Simulation summary

crystal & space group & case & functional & remark & result \\
\hline
AlN(0001) with 0.75 ML OH and 0.25 ML H$_2$O together capping every top Al atom & - & surface O atom (bonded to 2 H and Al; donating an H bond to Cl, donating an H bond to O; level with the adsorbate-free surface's top heavy atom) beside intact adsorbed ZrCl4, surface coverage 1.00 nm⁻² & PBEsol ΔSCF on r2SCAN+rVV10 geometries & its lab check passed, but had no case like this; the slab has an unscreened polarization field; the surface is metastable, as it has a lower form; partly dissociated, with a bond stretched by over 18%; the slab's own field lowers the top's lines by roughly 0.55 eV against the substrate's; a bond of the surface opens & E$_B$(O 1s) (adsorbate-free surface E$_{vac}$ = 0, calibrated to one experimental line) 537.93 eV \\
hydroxylated m-HfO$_2$(001) surface with 7.6 nm⁻² of bridging OH & - & reaction O-H* + (O)2GaMe* → (O)3Ga* + CH4 (later ligand exchange; following O-H* + GaMe3 → O-GaMe2* + CH4 and then O-H* + O-GaMe2* → (O)2GaMe* + CH4; the grafted Ga is bonded to three O of the surface), lateral cell size 1.06 nm² & r2SCAN+rVV10 & - & ZPVE correction to the barrier -0.14 eV \\
gaseous IrCp & - & name: (cyclopentadienyl)iridium & G0W0@ωB97X-D3(BJ)//ωB97X-D3(BJ) & not checked against measurements & E$_B$ of occupied level 7 (numbered from the HOMO, degenerate levels grouped) 8.3 eV; E$_B$ of occupied level 8 (numbered from the HOMO, degenerate levels grouped) 8.5 eV; E$_B$ of occupied level 9 (numbered from the HOMO, degenerate levels grouped) 9.8 eV; E$_B$ of occupied level 10 (numbered from the HOMO, degenerate levels grouped) 10.6 eV; E$_B$ of occupied level 11 (numbered from the HOMO, degenerate levels grouped) 13.3 eV; E$_B$ of occupied level 12 (numbered from the HOMO, degenerate levels grouped) 13.4 eV \\
amorphous ternary oxide containing indium and zinc in a mole ratio of 1 to 5 & - & O atom (bonded to 1 In and 3 Zn; 3.33 Å from the defect) at an O vacancy holding two H (charge 0; as two H on metals; the missing O was bonded to 4 Zn; nearest metals Zn at 1.9 Å, Zn at 1.9 Å, Zn at 2.3 Å, Zn at 2.4 Å and Zn at 3.1 Å) & DFT (r2SCAN) & such values missed their lab check; a learned potential made the glass & C_Q (e²qQ/h) of ¹⁷O 1.59 MHz; asymmetry η$_Q$ of the quadrupole coupling tensor 0.77 \\
InP & No. 216 & substitutional Cu on the In site at a perfect screw dislocation, Burgers vector 1/2⟨110⟩, line along ⟨110⟩, core structure: glide set, reconstructed with a double period, one defect per 16.7 Å of line & DFT (r2SCAN) & not checked against measurements & (0/-1) transition level above the bulk valence band maximum for the defect in bulk material 0.20 eV; (-1/-2) transition level above the bulk valence band maximum for the defect in bulk material 0.51 eV \\
WO3 & P21/c & interstitial Fe & hybrid DFT (HSE06) & a lower state may be missing; a less sure level; less sure for a partly filled d or f shell; an unsure finite-size correction; a charge may not be stable; the host's gap is unsure; this method missed its lab check & (+6/+4) level relative to the valence band maximum 0.43 eV; (+6/+4) level's depth below the conduction band minimum 2.74 eV \\
reaction Mo(CH2CHCH2)Cp(CO)2* + O* → Mo(cyclo[CCHCHCHCH])(CH2CHCH2)(CO)2* + OH* on Mo(111) & - & - & harmonic transition-state theory on r2SCAN+rVV10//rev-vdW-DF2 & the same calculation in rev-vdW-DF2 missed its lab check on barriers & lg(k$_f$/s⁻¹) at 200 °C, site-normalised, unit coverages 6.3; lg(k$_f$/s⁻¹) at 300 °C, site-normalised, unit coverages 7.5; lg(k$_f$/s⁻¹) at 400 °C, site-normalised, unit coverages 8.3; log10 of the reverse rate constant in s⁻¹ at 300 °C, per site at unit coverages 10.9 \\
amorphous ternary oxide containing indium and gallium in a mole ratio of 1 to 5 & - & O atom (bonded to 3 Ga; 2.98 Å from the defect) at interstitial H (charge -1; as a hydroxyl; nearest metals Ga at 2.4 Å, Ga at 2.7 Å, In at 2.7 Å, Ga at 2.8 Å and In at 3.2 Å) & HSE06 on r2SCAN geometries & such values missed their lab check; a learned potential made the glass; it may ionize in a larger cell; metals trap two of the electrons, and in HSE06 such forms are almost never as stable as charge +1 & C_Q (e²qQ/h) of ¹⁷O 4.34 MHz \\
oxygen vacancy (V_O) close to the interface of ZnO(11$\bar{2}$0) with amorphous Al$_2$O$_3$ & - & distance into ZnO from interface 1: 0.5 Å, first coordination shell of 1 Al and 3 Zn & HISS & one site in one model; the same calculation in HSE06 missed its lab check & spacing of the (q/q−1) and (q+1/q) charge transition levels, U_eff = ε(q/q−1) − ε(q+1/q), at q = +1 -0.36 eV \\
initially bare Rh(100), after adsorbing 7.0 F per nm² & - & removal of one surface atom as Rh(g), 1.15 nm² cell & r2SCAN+rVV10 & not checked against measurements; an upper bound & removal energy at the easiest site found, with any ligands taken from the surface 6.55 eV \\
MgZn3Se4 & P-43m & interstitial Na, an ordered alloy & DD-RSH-CAM & - & Na–Zn nearest-neighbour bond length for charge +1 2.72 Å \\
HfN & Fm-3m & C migration by the interstitial mechanism, at rest C takes a site of N and pushes that atom out, under 1 bar each of CH4 and H2, as if the solution stayed dilute and no compound formed & RPBE + harmonic transition-state theory on rescaled r2SCAN geometries and vibrations & not checked against measurements; reaching this path from the most stable site may cost more & log10 permeability in atoms/(m·s) at 100 °C -69.6; log10 permeability in atoms/(m·s) at 400 °C -26.2; log10 permeability in atoms/(m·s) at 800 °C -5.8 \\
Mn/Ta(100) (single adatom) & - & - & r2SCAN+rVV10 & functionals disagree on its spin & d$_{min}$(adatom–Ta) at the lowest-energy adsorption site 2.73 Å; adatom height at the lowest-energy site, relative to the outermost atom of the clean surface 1.62 Å; QTAIM (Bader) charge at the minimum-energy site -0.32 e; absolute Hirshfeld spin moment of the adatom at its most stable site 3.78 Bohr magnetons \\
pristine Ir(111) & - & surface Ir atom (bonded to 9 Ir, and to C of the adsorbate; 0.1 Å above the adsorbate-free surface's top heavy atom) beside intact adsorbed RuCp2, surface coverage 0.98 nm⁻² & r2SCAN ΔSCF on r2SCAN+rVV10 geometries & its lab check passed, but had no case like this; partly dissociated, with a bond stretched by over 18%; at best metastable, as a reacted form is lower & Ir 4f7/2 binding energy (referenced to the Fermi level, calibrated to one measured line) 60.50 eV; binding energy offset of the iridium 4f7/2 photoemission peak from the substrate's own peak -0.31 eV; initial-state contribution to the Ir 4f7/2 core-level shift relative to the substrate peak -0.43 eV; relaxation contribution to the Ir 4f7/2 chemical shift with respect to the substrate peak 0.12 eV \\
wurtzite GaN & P63mc & Sc on Ga's site next to interstitial N, charge -1, C1 symmetry, local vibrational mode: the highest of 5, an asymmetric N-N-Ga stretch & DFT (r2SCAN) & the structure may be metastable in r2SCAN & harmonic wavenumber 1098 cm-1; ν̃_harm (¹⁴N → ¹⁵N at the defect's N) 1074 cm-1; harmonic frequency with ¹⁵N substituted for ¹⁴N at an N site 1.45 Å from the defect N atom 1087 cm-1 \\
amorphous ternary oxide containing gallium and zinc in a mole ratio of 5 to 1 & - & Ga atom (bonded to 5 O; to 6 O without the defect; 3.96 Å from the defect) at an O vacancy (charge 0; the missing O was bonded to 2 Ga and 1 Zn; nearest metals Zn at 1.6 Å, Ga at 1.7 Å, Ga at 1.7 Å, Ga at 3.2 Å and Ga at 3.7 Å) & HSE06 on r2SCAN geometries & such values missed their lab check; a learned potential made the glass & nuclear quadrupole coupling constant C_Q of ⁷¹Ga -20.6 MHz \\
SiMe3(NMe2) adsorbed on α-cristobalite SiO2(101) with 4.9 NH2 per nm² & - & coverage 0.61 per nm², intact & RPBE-D3//r2SCAN+rVV10 & not checked against measurements; the surface is metastable, as it has a lower form & electronic adsorption energy ΔE$_{ads}$, exothermic negative -0.69 eV \\
GaP & F-43m & cleavage on the (111) plane, cut between atomic planes 2.36 Å apart, with Ga outermost on one side and P on the other & DFT (r2SCAN) & on a k-mesh that may miss the band edges & computed E$_g$ (rigid opening δ = 1.4 Å) 0.00 eV; computed E$_g$ (rigid opening δ = 1.9 Å) 0.00 eV; computed E$_g$ (rigid opening δ = 2.6 Å) 0.00 eV; computed E$_g$ (rigid opening δ = 3.6 Å) 0.00 eV \\
hexagonal La2O3 & P-3m1 & Ca migration by the vacancy mechanism, path: the lowest for long-range travel within one plane, on La's site, paired with a vacancy of La, charge -4 & DFT (r2SCAN) & the pair may not be bound; a rival form or path lies close; not checked against measurements & migration volume ΔV$_m$ = ∂E$_m$/∂P 10.2 Å^3; slope of migration energy vs. tensile biaxial strain in the (001) plane -88 meV/%; lower limit over orientations of the slope of hopping barrier versus tensile strain, uniaxial loading along [100] -102 meV/%; maximum strain derivative of the migration barrier over orientations, uniaxial stress along [100] (tensile strain positive) 135 meV/% \\
Σ5 (210)[001] symmetric tilt grain-boundary diffusion of interstitial N in CsCl-type NiAl & - & - & DFT (r2SCAN) & not checked against measurements & ΔE$_{seg}$ (reference: same defect in bulk NiAl, negative = segregation favored) -1.75 eV \\
amorphous ternary oxide containing gallium and zinc in a mole ratio of 1 to 2 & - & Zn atom (bonded to 4 O; 3.36 Å from the defect) at interstitial H (charge -1; as H on metal; nearest metals Ga at 1.7 Å, Zn at 1.7 Å, Ga at 2.6 Å, Zn at 2.9 Å and Zn at 3.3 Å) & DFT (r2SCAN) & not checked against measurements; a learned potential made the glass; usually not the lowest form at this charge; without the cell's charged background, about 0.2 eV higher per unit of positive charge; with the core hole its sign may differ & Zn 1s binding energy shift in the initial-state approximation, relative to the Zn mean in the pristine film -0.04 eV; initial-state ΔBE(Zn 1s) vs. the same atom without the defect 0.15 eV \\
CoCp2 adsorbed on bare GaAs(110) & - & coverage 0.74 per nm², intact & rev-vdW-DF2//r2SCAN+rVV10 & the same calculation in r2SCAN+rVV10 missed its lab check & electronic adsorption energy ΔE$_{ads}$, exothermic negative -0.91 eV \\
α-Al$_2$O$_3$ & - & yttrium on the aluminum site paired with interstitial oxygen, charge +2, spin 1, about C1 symmetry, nucleus: O with 3 Al at 1.80 to 1.89 Å and 1 Y at 2.21 Å, 2.16 Å from the atom with the most spin & hybrid DFT (HSE06) & - & isotropic hyperfine parameter a for ¹⁷O -25.3 MHz; anisotropic ¹⁷O hyperfine coupling constant b (A∥ = a + 2b) -18.9 MHz; ¹⁷O quadrupole coupling constant 3.04 MHz; asymmetry of the EFG tensor 0.89; atomic spin population (Voronoi partitioning) 0.219 electrons; site-projected net spin of s character (PAW sphere) 0.008 electrons \\
pristine (10$\bar{1}$0) facet of β-phase Si$_3$N$_4$ & - & In atom (in CH3In; bonded to C, and to 2 N of the surface) of reacted InMe3 (split into CH3In (on N) and 2 × CH3 (on Si)), surface coverage 0.76 nm⁻² & PBEsol ΔSCF on r2SCAN+rVV10 geometries & its lab check passed, but had no case like this; its calibration, in a metal, may not carry over; other products may be lower & E$_B$(In 3d5/2) (adsorbate-free surface E$_{vac}$ = 0, calibrated to one experimental line) 451.36 eV \\